crystal & symmetry & system & method & remark & result \\
\hline
monoclinic HfO2 & P21/c & Si on Hf's site next to interstitial N, in its lowest form at each charge & DD-r²SCAN & not checked against measurements & ΔV$_{rel}$ (q = +2, E$_F$ = E$_V$) 4.5 Å^3; relaxation volume in charge state +2 with the Fermi level at the conduction band minimum 7.0 Å^3 \\
w-aluminium nitride & - & vacancy–Ga complex (VN–GaAl), charge-state-specific ground-state geometry & HSE06 & not checked against measurements & ΔV$_{rel}$ (q = -1, E$_F$ = E$_V$) 2.4 Å^3; relaxation volume in charge state -1 with the Fermi level at the conduction band minimum -4.6 Å^3; gradient of formation energy against tensile biaxial strain, (001) plane, charge -1, p-type limit (E$_F$ at VBM) -41 meV/%; strain sensitivity of the defect formation energy under [100] uniaxial tensile stress, signed minimum over orientations (q = -1, Fermi level at VBM) -32 meV/%; upper limit over orientations of the formation energy vs. tensile strain slope, uniaxial stress along [100], charge -1, Fermi energy at the valence band edge 21 meV/% \\
theta-tantalum(III) nitride & - & substitutional H on the N site (HN) & RPBE & a doubtful electronic state; not checked against measurements & Ω$_{rel}$ 1.5 Å^3; slope of the defect formation energy versus biaxial strain in the (001) plane (tensile positive) -69 meV/%; minimum ∂E$_{form}$/∂ε over orientations, uniaxial tension along [100] with lateral relaxation -58 meV/%; highest slope of formation energy vs. tensile strain among defect orientations, uniaxial stress along [100] 43 meV/% \\
theta-aluminum(III) oxide & - & vacancy–N complex (VO–NO), lowest-energy structure on the migration pathway & PBEsol & a rival form or path lies close; not checked against measurements & ΔV$_{rel}$ (q = +1, E$_F$ = E$_V$) 3.1 Å^3; relaxation volume in charge state +1 with the Fermi level at the conduction band minimum 10.3 Å^3 \\
4H-SiC & P63mc & F on C's site next to interstitial O, in its lowest form at each charge & r2SCAN & not checked against measurements & ΔV$_{rel}$ (q = +1, E$_F$ = E$_V$) 9.7 Å^3; relaxation volume in charge state +1 with the Fermi level at the conduction band minimum 10.1 Å^3; gradient of formation energy against tensile biaxial strain, (001) plane, charge +1, p-type limit (E$_F$ at VBM) -270 meV/%; strain sensitivity of the defect formation energy under [100] uniaxial tensile stress, signed minimum over orientations (q = +1, Fermi level at VBM) -157 meV/%; upper limit over orientations of the formation energy vs. tensile strain slope, uniaxial stress along [100], charge +1, Fermi energy at the valence band edge -9 meV/% \\
rutile tin(IV) oxide & P4$_2$/mnm, no. 136 & substitutional Zn on the Sn site (ZnSn), charge-state-specific ground-state geometry & HSEsol & not checked against measurements & ΔV$_{rel}$ (q = -2, E$_F$ = E$_V$) 2.3 Å^3; relaxation volume in charge state -2 with the Fermi level at the conduction band minimum -14.8 Å^3; gradient of formation energy against tensile biaxial strain, (001) plane, charge -2, p-type limit (E$_F$ at VBM) -58 meV/%; strain derivative of the defect formation energy under uniaxial tension along [100], charge state -2, Fermi level at the VBM -12 meV/% \\
diamond-cubic Ge & Fd-3m & interstitial P, in the lowest form on its migration path & HSE06 & a rival form or path lies close; the same calculation in r2SCAN missed its lab check & ΔV$_{rel}$ (q = +1, E$_F$ = E$_V$) 25.7 Å^3; relaxation volume in charge state +1 with the Fermi level at the conduction band minimum 33.8 Å^3 \\
elemental silicon-I & - & vacancy–N complex (VSi–NSi), charge-state-specific ground-state geometry & DD-r²SCAN & - & ΔV$_{rel}$ (q = +1, E$_F$ = E$_V$) -28.0 Å^3; relaxation volume in charge state +1 with the Fermi level at the conduction band minimum -30.7 Å^3; gradient of formation energy against tensile biaxial strain, (001) plane, charge +1, p-type limit (E$_F$ at VBM) 219 meV/%; strain sensitivity of the defect formation energy under [110] uniaxial tensile stress, signed minimum over orientations (q = +1, Fermi level at VBM) 3 meV/%; upper limit over orientations of the formation energy vs. tensile strain slope, uniaxial stress along [110], charge +1, Fermi energy at the valence band edge 201 meV/% \\
Ni & Fm-3m & N migration by the interstitial mechanism, ferromagnetic, at the highest saddle for diffusion in three dimensions, N next to 4 Ni & RPBE & rough, from a coarse k-mesh & Ω$_{rel}$ 9.6 Å^3 \\
α-quartz silicon(IV) oxide & P3$_2$21, no. 154 & interstitial Au atom (Au$_\text{i}$), charge-state-specific ground-state geometry & DD-r²SCAN & not checked against measurements & ΔV$_{rel}$ (q = +2, E$_F$ = E$_V$) 9.3 Å^3; relaxation volume in charge state +2 with the Fermi level at the conduction band minimum 50.6 Å^3 \\
copper dialuminide & I4/mcm, no. 140 & interstitial S atom (S$_\text{i}$), S at its preferred site, with 4 Al in its coordination shell & r2SCAN & rough, from a coarse k-mesh & Ω$_{rel}$ 24.5 Å^3 \\
VSi2 & P6222 & Al on V's site & r2SCAN & - & relaxation volume V$_{rel}$ calculated with a supercell of 243 lattice sites 4.2 Å^3; shortest defect–Si distance 2.55 angstrom; Bader net charge of the aluminum atom forming the defect 2.13 e \\
fcc iridium & Fm$\bar{3}$m, no. 225 & vacancy–Zn complex (VIr–ZnIr), lowest-energy structure on the migration pathway & PBEsol & this method missed its lab check & Ω$_{rel}$ -5.4 Å^3 \\
anatase TiO2 & I41/amd & Al on Ti's site next to F on O's site, in its lowest form at each charge & HSE06 & not checked against measurements & relaxation volume in charge state 0 -2.3 Å^3; rate of change of formation energy with (001) in-plane biaxial tensile strain at charge 0 16 meV/%; lowest slope of formation energy vs. tensile strain among defect orientations, uniaxial stress along [100], charge 0 2 meV/%; highest slope of formation energy vs. tensile strain among defect orientations, uniaxial stress along [100], charge 0 11 meV/% \\
fcc gold & - & Cu substitutional (CuAu) & RPBE & the same calculation in PBEsol missed its lab check & Ω$_{rel}$ -5.1 Å^3; slope of the defect formation energy versus biaxial strain in the (111) plane (tensile positive) 22 meV/%; ∂E$_{form}$/∂ε for [100] uniaxial loading with free lateral relaxation, tensile strain positive 3 meV/% \\
CaF2-type cobalt disilicide & - & missing Si atom (VSi) & r2SCAN & not checked against measurements & Ω$_{rel}$ -4.8 Å^3; slope of the defect formation energy versus biaxial strain in the (001) plane (tensile positive) 47 meV/%; ∂E$_{form}$/∂ε for [100] uniaxial loading with free lateral relaxation, tensile strain positive 15 meV/% \\
cubic boron nitride & - & substitutional O on the N site (ON), charge-state-specific ground-state geometry & r2SCAN & not checked against measurements & ΔV$_{rel}$ (q = -1, E$_F$ = E$_V$) 4.7 Å^3; relaxation volume in charge state -1 with the Fermi level at the conduction band minimum 4.1 Å^3; (dE_f/dε_∥)_min over orientations, (001) biaxial strain, tension positive, q = -1, E$_F$ = E$_{VBM}$ -200 meV/%; biaxial strain coefficient of the defect formation energy ((001) plane, tensile positive), highest value over all orientations, charge state -1, Fermi energy at the valence-band edge -139 meV/%; strain sensitivity of the defect formation energy under [110] uniaxial tensile stress, signed minimum over orientations (q = -1, Fermi level at VBM) -137 meV/%; upper limit over orientations of the formation energy vs. tensile strain slope, uniaxial stress along [110], charge -1, Fermi energy at the valence band edge -2 meV/% \\
C & Fd-3m & Na on C's site, in its lowest form at each charge & HSE06 & the spin is unsure & ΔV$_{rel}$ (q = +1, E$_F$ = E$_V$) 10.4 Å^3; relaxation volume in charge state +1 with the Fermi level at the conduction band minimum 11.3 Å^3; gradient of formation energy against tensile biaxial strain, (001) plane, charge +1, p-type limit (E$_F$ at VBM) -538 meV/%; strain derivative of the defect formation energy under uniaxial tension along [110], charge state +1, Fermi level at the VBM -266 meV/% \\
β-trisilicon tetranitride & - & O–P complex (O$_\text{i}$–P$_\text{Si}$), charge-state-specific ground-state geometry & HSE06 & the pair may not be bound; not checked against measurements & ΔV$_{rel}$ (q = +1, E$_F$ = E$_V$) 3.6 Å^3; relaxation volume in charge state +1 with the Fermi level at the conduction band minimum 5.9 Å^3; gradient of formation energy against tensile biaxial strain, (001) plane, charge +1, p-type limit (E$_F$ at VBM) -147 meV/%; strain sensitivity of the defect formation energy under [100] uniaxial tensile stress, signed minimum over orientations (q = +1, Fermi level at VBM) -167 meV/%; upper limit over orientations of the formation energy vs. tensile strain slope, uniaxial stress along [100], charge +1, Fermi energy at the valence band edge 31 meV/% \\
ditantalum carbide & P$\bar{3}$m1, no. 164 & one H atom captured by the C monovacancy, H in 6-fold Ta coordination & r2SCAN & rough, from a coarse k-mesh & Ω$_{rel}$ -1.9 Å^3 \\
bixbyite diindium trioxide & Ia$\bar{3}$, no. 206 & interstitial F atom (F$_\text{i}$), charge-state-specific ground-state geometry & DD-r²SCAN & the same atoms are lower as another defect; not checked against measurements & ΔV$_{rel}$ (q = +1, E$_F$ = E$_V$) 9.4 Å^3; relaxation volume in charge state +1 with the Fermi level at the conduction band minimum 15.1 Å^3 \\
m-zirconium(IV) oxide & - & vacancy–Sn complex (VZr–SnZr), lowest-energy structure on the migration pathway & HSE06 & a rival form or path lies close; not checked against measurements & ΔV$_{rel}$ (q = -4, E$_F$ = E$_V$) 7.6 Å^3; relaxation volume in charge state -4 with the Fermi level at the conduction band minimum 9.9 Å^3 \\
rutile germanium(IV) oxide & P4$_2$/mnm, no. 136 & interstitial N atom (N$_\text{i}$), lowest-energy structure on the migration pathway & PBEsol & not checked against measurements & ΔV$_{rel}$ (q = -1, E$_F$ = E$_V$) 14.8 Å^3; relaxation volume in charge state -1 with the Fermi level at the conduction band minimum 6.6 Å^3 \\
elemental tantalum & Im$\bar{3}$m, no. 229 & Se substitutional (SeTa) & r2SCAN & - & relaxation volume V$_{rel}$ calculated with a supercell of 216 lattice sites -1.5 Å^3; shortest defect–Ta distance 2.87 angstrom; Bader net charge of the selenium atom forming the defect -1.12 e \\